Calculated properties

## gaseous SiH3(OAc), name: (acetato)silane
binary-encounter-Bethe (BEB) theory on G0W0 levels//ωB97X-D3(BJ) results
remark: this method missed its lab check
total electron ionization (EI) cross-section maximum: 11.7 Å²

## alpha-Al2O3, carbon-for-aluminum substitution (CAl), in the q = -1 charge state
PBEsol results
shortest C–O interatomic distance: 1.28 Å
bond-stretching force constant k between C and its nearest O neighbor: 34.2 eV/Å²
C–O distance to the 2nd nearest O atom: 1.97 Å
bond-stretching force constant between carbon and its 2nd closest oxygen atom: -0.6 eV/Å²
d(C–O) for the 3rd nearest O atom: 2.17 Å
C–O stretching force constant for the 3rd nearest O atom: 0.3 eV/Å²

## YAG (Y3Al5O12), silver interstitial defect (Ag_i)
DD-RSH-CAM results
remark: a lower state may be missing; this method missed its lab check on levels
PL band width W(300 K) for electron capture by the +2 state: 0.76 eV

## the reaction HCOOH* → COOH* + H* on Ir(211) precovered with 12.8 F per nm², 1.09 nm² cell
RPBE//rev-vdW-DF2 results
remark: the layer rearranges into a higher form than its reference, and a lower one may exist
activation energy from the adsorbed reactant: 1.86 eV
E_a,rev (from separately adsorbed products): 1.74 eV

## C (Fd-3m), N on C's site, net spin 0 μB at charge +1 and 1 μB at charge 0
HSE06 results
(0/+) donor level above the valence band: 3.44 eV
(0/+) donor level below the conduction band: 1.85 eV
experiment: C (diamond, Fd-3m): defect level below the conduction band = 1.7 eV (for N, donor, deep level)

## orthorhombic PbZrO3, tungsten-for-lead substitution (WPb), 4h Wyckoff site, 8 O neighbours, mean distance 2.73 Å
r²SCAN with HSE06 band edges results
remark: spin-orbit coupling matters here, and is left out; less sure for a partly filled d or f shell; the host's gap is unsure
(2+/4+) transition level above the valence band: 2.41 eV
(2+/4+) transition level below the conduction band: 1.44 eV
(2−/−) double acceptor level above the valence band: 3.22 eV
(2−/−) double acceptor level below the conduction band: 0.63 eV
(4−/2−) transition level above the valence band: 3.36 eV
(4−/2−) transition level below the conduction band: 0.50 eV

## monoclinic HfO2, nitrogen-for-oxygen substitution complexed with a nitrogen-for-oxygen substitution (NO–NO), O sites: CN = 3 to Hf, d_avg = 2.08 Å, and CN = 3 to Hf, d_avg = 2.08 Å, M = 1 μB (q = +3), 2 μB (q = +2), metastable at q = +2
HSE06 results
remark: it has rearranged away from the named sites
(2+/3+) triple donor level above the valence band: 2.33 eV
(2+/3+) triple donor level below the conduction band: 3.39 eV

## bare AlN(10-10), etch step *AlCl2 + Cl2(g) → *AlCl2-Cl + Cl (on 1 Al and 1 N), where Cl is shared with Al (Cl2 splitting its Cl-Cl bond; once the site has reacted with 2 Cl2), 0.93 nm² cell
HSE06-D3(BJ)//r²SCAN+rVV10 results
remark: not checked against measurements; other bonds change too; the product is barely a minimum; the product isn't quite the equation's
product energy with respect to the separated reactants: -3.23 eV